compound  space group  system  theory  remark  result
Au$_4$Zn  No. 166  +2.4% biaxial strain parallel to (0001)  MACE-MPA-0 (machine-learned potential)  -  elastic strain energy 6.115 meV per atom; average in-plane stress (tensile positive) 2.165 GPa
Ti2CuAl  Pmmm  +4.5% shear strain between [001] and [100]  EAM (force field)  doubtful: it relaxed to a cell whose proportions differ from the given one's by over 8%  elastic strain energy 2.207 meV per atom; shear stress component 0.938 GPa
CoCuSn$_2$  No. 164  under biaxial strain of -2.4% in the (11$\bar{2}$0) plane, other dimensions fixed  PET-OMat-S (machine-learned potential)  -  elastic strain energy 14.83 meV per atom; average in-plane stress (tensile positive) -5.788 GPa
ScSbSe2Te  -  sheet, +2% biaxial strain in its plane  TPSS  -  elastic strain energy 5.225 meV per atom; mean in-plane 2D stress (positive = tensile) 1.593 N/m
RhCo  No. 166  under biaxial strain of +3% in the (0001) plane, other dimensions fixed  CHGNet 0.3.0 (machine-learned potential)  -  elastic strain energy 32.55 meV per atom; average in-plane stress (tensile positive) 13.15 GPa
orthorhombic PtGe  -  -2% [010] uniaxial strain  PET-OMAD-S (machine-learned potential)  -  elastic strain energy 1.854 meV per atom; σ (uniaxial, tension positive) -1.816 GPa
GeHf$_5$N$_8$  No. 82  -2% biaxial strain parallel to (001)  PET-OMat-S (machine-learned potential)  -  elastic strain energy 22.94 meV per atom; average in-plane stress (tensile positive) -1.756 GPa
Na2Nb3S6  R32  -1% uniaxial strain along [0001]  DFT (PBEsol)  -  elastic strain energy 0.644 meV per atom; σ (uniaxial, tension positive) -0.848 GPa
CoNi$_2$Cu  No. 10  -3.6% biaxial strain parallel to (010)  MACE-MPA-0 (machine-learned potential)  -  elastic strain energy 34.43 meV per atom; average in-plane stress (tensile positive) -14.21 GPa
Cd$_3$HgTe$_4$  No. 6  -3% [010] uniaxial strain  Stillinger-Weber (force field)  -  elastic strain energy 5.045 meV per atom; σ (uniaxial, tension positive) -1.571 GPa
Cs4LiAgV2O8  Cm  +1.5% uniaxial strain along [100]  DFT (PBEsol)  -  elastic strain energy 0.274 meV per atom; σ (uniaxial, tension positive) 0.394 GPa
BaSnF4  P4/nmm  +3% uniaxial strain along [110]  PET-OMat-S+D3(BJ) (machine-learned potential)  -  elastic strain energy 1.796 meV per atom; σ (uniaxial, tension positive) 1.118 GPa
MgSnO3  R3c  -3% uniaxial strain along [0001], other dimensions held  DFT (PBE)  -  elastic strain energy 7.648 meV per atom; σ (uniaxial, tension positive) -7.405 GPa
GdCo$_2$Si$_2$  No. 139  +2.4% [001] uniaxial strain  MACE-MPA-0 (machine-learned potential)  -  elastic strain energy 3.548 meV per atom; σ (uniaxial, tension positive) 3.219 GPa
GaAlN$_2$  No. 156  under biaxial strain of +4.5% in the (0001) plane, other dimensions fixed  DFT (PBE)  doubtful: it includes the strain energy of another functional's geometry  elastic strain energy 26.98 meV per atom
CdPbSSe  No. 160  +1% biaxial strain parallel to (11$\bar{2}$0)  PET-OMAD-S (machine-learned potential)  -  elastic strain energy 1.310 meV per atom; average in-plane stress (tensile positive) 0.854 GPa
NbAs  No. 109  -2% biaxial strain parallel to (110)  DFT (PBEsol)  -  elastic strain energy 19.54 meV per atom; average in-plane stress (tensile positive) -9.173 GPa
SiO$_2$  No. 1  -1% biaxial strain parallel to (001)  non-SCC DFTB (tight binding)  -  elastic strain energy 0.607 meV per atom; average in-plane stress (tensile positive) -0.556 GPa
pyrite-type PdSe$_2$  -  -0.5% biaxial strain parallel to (111)  MACE-MPA-0 (machine-learned potential)  -  elastic strain energy 0.331 meV per atom; average in-plane stress (tensile positive) -0.523 GPa
1T-HfSe$_2$  -  [11$\bar{2}$0], [0001] shear strain component = +0.75%  PET-MAD-S 1.6+D3(BJ) (machine-learned potential)  -  elastic strain energy 0.045 meV per atom; shear stress component 0.091 GPa
AlSb  No. 59  +0.8% biaxial strain parallel to (100)  SevenNet-0 (machine-learned potential)  doubtful  elastic strain energy 0.655 meV per atom; average in-plane stress (tensile positive) 0.397 GPa
Ga7P4As3  R3  +0.5% biaxial strain in the (0001) plane  DFT (PBEsol)  -  elastic strain energy 0.615 meV per atom; average in-plane stress (tensile positive) 0.905 GPa
In$_2$Ga$_3$P$_4$As  No. 44  under biaxial strain of +1.6% in the (010) plane, other dimensions fixed  PET-OMat-S+D3(BJ) (machine-learned potential)  -  elastic strain energy 6.098 meV per atom; average in-plane stress (tensile positive) 2.573 GPa
InGaSSe  No. 156  +2.4% biaxial strain parallel to (0001)  DFT-LDA  -  elastic strain energy 8.410 meV per atom; average in-plane stress (tensile positive) 2.332 GPa
In2AsP  P-4m2  -1.2% biaxial strain in the (001) plane  r2SCAN meta-GGA  -  elastic strain energy 2.150 meV per atom; average in-plane stress (tensile positive) -1.073 GPa
HfTiTaN$_3$  No. 164  +0.75% biaxial strain parallel to (0001)  CHGNet 0.3.0 (machine-learned potential)  -  elastic strain energy 0.636 meV per atom; average in-plane stress (tensile positive) 1.321 GPa
Ru4Ge3Si  R3  +2% biaxial strain in the (11-20) plane  PET-MAD-S 1.6 (machine-learned potential)  -  elastic strain energy 9.845 meV per atom; average in-plane stress (tensile positive) 5.499 GPa
Zr5Sn3O  P63/mcm  +2.25% shear strain between [0001] and [1-100]  PET-OMAD-S (machine-learned potential)  -  elastic strain energy 1.475 meV per atom; shear stress component 1.215 GPa
CaTaO$_3$  No. 221  -0.75% [110] uniaxial strain  SevenNet-l3i5 (machine-learned potential)  -  elastic strain energy 0.179 meV per atom; σ (uniaxial, tension positive) -0.585 GPa
wurtzite CdS  P63mc  -1% biaxial strain in the (10-10) plane  Stillinger-Weber (force field)  -  elastic strain energy 2.102 meV per atom; average in-plane stress (tensile positive) -1.369 GPa
YAlO$_3$  No. 74  -2.25% [100] uniaxial strain  PET-OMAD-S (machine-learned potential)  -  elastic strain energy 5.455 meV per atom; σ (uniaxial, tension positive) -7.817 GPa
Pb5SSeTe3  I4mm  ε_[001] = -0.8%, uniaxial  DFT (PBE)  -  elastic strain energy 0.456 meV per atom; σ (uniaxial, tension positive) -0.592 GPa